DFT results

Task: estimate the r2SCAN on r2SCAN+rVV10 geometries result for an N atom (in C6H18N3Ti; bonded to 2 C and Ti; accepting an H bond from N; one of 2 alike) of the adsorbed product of the step N-Ti(NEtMe)3* + NH3 → N-Ti(NH2)(NEtMe)2* + HNEtMe (earlier: Ti(NEtMe)4 binds at N-H and loses NEtMe as HNEtMe) on TiN(111) with a complete NH monolayer at the would-be N positions (θ = 1.08 nm⁻²) (remark: an idealized termination; the product may have lower forms; the hole is probably overscreened in this small cell).
Answer: q_Bader(N) with the core hole (hole charge included) -1.17 e and Bader electrons gained by the adsorbate upon core-hole creation (overestimates the charge transfer) 0.54

Task: estimate the r2SCAN on r2SCAN+rVV10 geometries result for an N atom (in H5N2Si; bonded to 2 H and N; accepting an H bond from O, donating an H bond to O) of the adsorbed product of the step O-SiH3* + N2H4 → O-SiH2(NHNH2)* + H2 (earlier: SiH3(NiPr2) binds at O-H and loses NiPr2 as HNiPr2) on (101)-oriented α-cristobalite SiO₂ with a single-silanol surface concentration of 4.9 × 10¹⁴ cm⁻² (θ = 0.61 nm⁻²) (remark: the product may have lower forms).
Answer: ground-state partial charge on N from Bader analysis -0.82 e, q_Bader(N) with the core hole (hole charge included) -0.93 e and Bader electrons gained by the adsorbate upon core-hole creation (overestimates the charge transfer) 0.13

Q: What does r2SCAN on r2SCAN+rVV10 geometries give for an N atom (bonded to 2 C and Hf, and to Ni of the surface) of intact adsorbed Hf(NEtMe)4 on clean (010)-oriented NiSi surface (Pnma convention, b shorter than a and c) (θ = 0.44 nm⁻²) (remark: the thin slab distorts; the surface is metastable, as it has a lower form)?
A: The ground-state partial charge on N from Bader analysis is -1.22 e, the q_Bader(N) with the core hole (hole charge included) is -1.18 e and the Bader electrons gained by the adsorbate upon core-hole creation (overestimates the charge transfer) is 0.60.

Task: estimate the r2SCAN on r2SCAN+rVV10 geometries result for a surface N atom (bonded to 3 Si, and to Hf of the adsorbate; level with the adsorbate-free surface's top heavy atom; one of 2 alike) beside intact adsorbed HfCl4 on bare β-Si3N4(10-10) (coverage 0.76 per nm²) (remark: partly dissociated, with a bond stretched by over 18%; at best metastable, as a reacted form is lower).
Answer: ground-state partial charge on N from Bader analysis -2.25 e and q_Bader(N) with the core hole (hole charge included) -1.72 e

Task: estimate the r2SCAN on r2SCAN+rVV10 geometries result for an N atom (in C3CoNO4; bonded to O and Co, and to Ir of the surface) of reacted Co(CO)3(NO) (split into C2CoNO3 (on Ir) and CO (on Ir and O)) on Ir(111) with a quarter monolayer of O adsorbed at fcc hollows in a (2×2) pattern (θ = 0.98 nm⁻²) (remark: other products may be lower).
Answer: ground-state partial charge on N from Bader analysis 0.02 e, q_Bader(N) with the core hole (hole charge included) -0.41 e and Bader electrons gained by the adsorbate upon core-hole creation (overestimates the charge transfer) 1.05

Task: estimate the r2SCAN result for the Zn_Ga–S_N complex in alpha-gallium mononitride (q = 0).
Answer: net Bader charge of one nitrogen atom located 2.4 Å from the centre of the defect -1.60 e, avg. Bader charge (2 N sites, 2.5 Å from defect center) -1.60 e, avg. Bader charge (3 Ga sites, 2.8 Å from defect center) 1.55 e, avg. Bader charge (4 Ga sites, 3.3 Å from defect center) 1.62 e, avg. Bader charge (2 Ga sites, 3.7 Å from defect center) 1.62 e and avg. Bader charge (2 Ga sites, 3.9 Å from defect center) 1.61 e

Task: estimate the r2SCAN result for vacancy-trapped nitrogen in cubic gold (#225) (nitrogen with 3 Au in its first coordination shell).
Answer: net Bader charge of nitrogen -0.65 e and QTAIM atomic basin volume of N 11.6 Å3

Task: estimate the r2SCAN on r2SCAN+rVV10 geometries result for an N atom (in C2H6N; bonded to 2 C, and to Sn of the surface) of reacted HfCp(NMe2)3 (split into C9H17HfN2 (on O) and C2H6N (on Sn)) on bare rutile SnO2(110) (coverage 0.78 per nm²) (remark: other products may be lower).
Answer: ground-state partial charge on N from Bader analysis -1.21 e, q_Bader(N) with the core hole (hole charge included) -1.18 e and Bader electrons gained by the adsorbate upon core-hole creation (overestimates the charge transfer) 0.31

Task: estimate the r2SCAN on r2SCAN+rVV10 geometries result for an N atom (bonded to H and 2 C, and to Ge of the surface) of intact adsorbed HNMe2 on adsorbate-free Ge(100) with buckled Ge-Ge dimers in a p(2×2) arrangement (θ = 0.78 nm⁻²).
Answer: ground-state partial charge on N from Bader analysis -1.18 e, q_Bader(N) with the core hole (hole charge included) -1.24 e and Bader electrons gained by the adsorbate upon core-hole creation (overestimates the charge transfer) 0.30

Task: estimate the r2SCAN result for the Y_Al–Sc_Al complex in wurtzite aluminium nitride (#186) (q = 0).
Answer: net Bader charge of one nitrogen atom located 1.4 Å from the centre of the defect -2.12 e, net Bader charge of one nitrogen atom located 2.0 Å from the centre of the defect -2.27 e, avg. Bader charge (2 N sites, 2.7 Å from defect center) -2.27 e, net Bader charge of one aluminum atom located 2.8 Å from the centre of the defect 2.40 e, avg. Bader charge (2 N sites, 3.1 Å from defect center) -2.25 e and net Bader charge of one nitrogen atom located 3.6 Å from the centre of the defect -2.29 e

Task: estimate the r2SCAN on r2SCAN+rVV10 geometries result for an N atom (bonded to 2 C and Si) of intact adsorbed SiH3(NiPr2) on monoclinic HfO₂(1̄11) fluorinated to 18.3 F atoms/nm² (θ = 0.76 nm⁻²) (remark: the surface is metastable, as it has a lower form; a bond of the surface opens).
Answer: ground-state partial charge on N from Bader analysis -1.56 e, q_Bader(N) with the core hole (hole charge included) -1.34 e and Bader electrons gained by the adsorbate upon core-hole creation (overestimates the charge transfer) 0.11

Q: What does r2SCAN give for the Mg_B–C_B complex in c-boron nitride (charge 0, atom: N with 1 C at 1.43 Å, 2 B at 1.55 Å and 1 Mg at 1.84 Å, 1.4 Å from the defect)?
A: The ground-state q_Bader(N) is -1.83 e and the shift in the QTAIM atomic charge of N from its value in the defect-free crystal is 0.36 e.